DFT results

Mn$_3$Pb (space group #194), at 2 GPa by SevenNet-l3i5 (machine-learned potential) → K$_0$ 85 GPa
Li6AsBi (space group P-6m2) by WC → K$_0$ 29 GPa
CuCo$_5$ (space group #65) by r²SCAN → K$_0$ 200 GPa
SrCa$_4$Mg (space group #123) by r²SCAN → K$_0$ 18 GPa
Cd$_3$BeSe$_4$ (space group #160) by PET-MAD-S 1.6 (machine-learned potential) → K$_0$ 52 GPa
Rb$_2$GeH$_5$F (space group #107) by PET-MAD-S 1.6 (machine-learned potential) → K$_0$ 17 GPa
La$_4$Zn$_3$Cu (space group #25) by PET-OMat-S (machine-learned potential) → K$_0$ 39 GPa
Sc$_2$AuAl (space group #123), on the lattice of Sc2AuIn by HSE → K$_0$ 67 GPa
A15 Ta$_3$Au by EAM (force field) → K$_0$ 178 GPa
CSi4 (space group I41/amd) by GFN1-xTB (tight binding) → K$_0$ 119 GPa
SrGeS2 (space group P4/mmm) by r²SCAN → K$_0$ 60 GPa
KAgO$_2$ (space group #12) by GGA-PBEsol → K$_0$ 48 GPa
CrTiSiC$_3$ (space group #156), on the lattice of WTiSiC3 by PET-OMat-S (machine-learned potential) → K$_0$ 138 GPa
4H-Ge by Tersoff (force field) → K$_0$ 76 GPa [expt.: Ge (diamond, Fd-3m): bulk modulus = 77.2 GPa (298 K)]
Cu$_7$Sb (space group #225) by GFN1-xTB (tight binding) → K$_0$ 98 GPa
Cu7Au (space group P-6m2) by GFN1-xTB (tight binding) → K$_0$ 81 GPa
Y$_2$S$_2$Se (space group #166) by rev-vdW-DF2 → K$_0$ 33 GPa
WPd$_5$Te (space group #123) by MACE-MPA-0 (machine-learned potential) → K$_0$ 128 GPa
RhNi$_7$ (space group #225) by DFT-LDA → K$_0$ 256 GPa
PbGeSeO6 (space group P312), on the lattice of PbGeTeO6 by r²SCAN → K$_0$ 90 GPa
Mn6Si (space group R-3m) by SevenNet-l3i5 (machine-learned potential) → K$_0$ 196 GPa
Ni2CuGa (space group P4/mmm), on the lattice of Ni2CuSn by PET-OMat-S (machine-learned potential) → K$_0$ 81 GPa
K$_5$AgO$_2$Te (space group #123) by MACE-MPA-0 (machine-learned potential) → K$_0$ 23 GPa
Mo$_3$Co$_2$Ni (space group #187) by GGA-PBEsol (remark: doubtful: the cell is unstable against strain in DFT) → K$_0$ 257 GPa
TiCo$_4$Ge$_6$ (space group #121) by PET-OMat-S (machine-learned potential) → K$_0$ 138 GPa
CaAl$_2$As$_2$ (space group #194), on the lattice of CaTl2As2 by r²SCAN → K$_0$ 23 GPa
PbCdSe$_2$ (space group #59), on the lattice of PbZnSe2 by rev-vdW-DF2 → K$_0$ 43 GPa
Ga$_6$AsSb$_5$ (space group #146) by PET-OMAD-S (machine-learned potential) → K$_0$ 50 GPa
Sr4ZnCd (space group P4/nmm) by PET-MAD-S 1.6 (machine-learned potential) → K$_0$ 17 GPa
BaSrPt$_2$Ge$_6$ (space group #38) by PET-OMAD-S (machine-learned potential) → K$_0$ 81 GPa
full-Heusler ZrCo$_2$Ga (space group #225) by PET-OMat-S (machine-learned potential) → K$_0$ 154 GPa
Zn$_3$CuSe$_4$ (space group #215) by SevenNet-0 (machine-learned potential) → K$_0$ 59 GPa